Computed values

Experiment gives unstrained Nb2O5 (orthorhombic, Pbam) a band gap of 3.5 eV. Calculations on Nb₂O₅ (niobium(V) oxide) (space group #12) (+3% shear strain between [001] and [010]) with DD-r2SCANH yield a calculated smallest direct gap of 5.239 eV.
Calculations on Pt₆AgAuZn₄ (space group #139) with BEEF-vdW (remark: doubtful: it includes the strain energy of another functional's geometry) yield a formation energy of -0.4 eV per atom.
With MS2, we obtain for MgZrTe2 (space group P63/mmc) (remark: doubtful: the gap is so narrow that the bands may be inverted) a hole mass (harmonic mean over directions) of 0.680 m_e.
Calculations on CTAS (Ca₃Al₃Si₂TaO₁₄) with HSE06 yield a calculated band gap of 6.4 eV.
Calculations on NiGeO₂ (space group #1) with HSE06 yield a calculated smallest direct gap of 1.803 eV.
Calculations on MgCdSSe (space group #160) (-1.5% uniaxial strain along [0001]) with HSE06 yield a mean transverse strain of 0.436 %.
With BLYP, we obtain for VIr₄Co₃ (space group #139) (remark: doubtful: it includes the strain energy of another functional's geometry) a formation energy of -0.1 eV per atom.
Calculations on MoRhNi₂ (space group #123) with PBEsol yield a longitudinal speed of sound in a polycrystal of 6.089 km/s, a transverse speed of sound in a polycrystal of 3.004 km/s and an elastic Debye temperature of 434.5 K.
Calculations on Ti₆Al₂PN (space group #12) with r2SCAN+SOC yield a calculated band gap of 0.0 eV.
Calculations on Zn₃SiGe₂C₃S₃ (space group #157) (P31m order with 33% unlike pairs) with LDA (remark: doubtful: it includes the strain energy of another functional's geometry) yield a formation energy of -0.1 eV per atom.
Calculations on Rb2TaBr2I4 (space group I4/mmm) with HSE06 (remark: doubtful: a missing or small moment may come from starting with too little spin, or none) yield a density of states within about 0.2 eV of the Fermi level of 0.424 states/eV per atom.
With r2SCAN, we obtain for Ta₄Mo₃Ir (space group #47) (+2.4% biaxial strain in the (001) plane) a density of states within about 0.2 eV of the Fermi level of 0.549 states/eV per atom, an energy relative to the unstrained cell of 20.79 meV/atom and a mean in-plane stress, positive in tension of 8.007 GPa.
Calculations on O (oxygen) (space group #136) with HSE06+D3(BJ) (remark: doubtful: it relaxed to a cell whose proportions differ from the given one's by over 8%) yield a calculated band gap of 4.1 eV.
Calculations on SbAlPAs (space group #8) with MACE-MPA-0 (machine-learned potential) yield a formation energy of -0.1 eV per atom.
With EAM (force field), we obtain for Ta2Ti3 (space group C2/m) (remark: without LO-TO splitting) a highest zone-center phonon of 268 cm⁻¹.
Calculations on In₂Al₄As₅P (space group #156) (on the lattice of Ga2Al4As5P) with optB88-vdW yield a calculated smallest direct gap of 1.454 eV.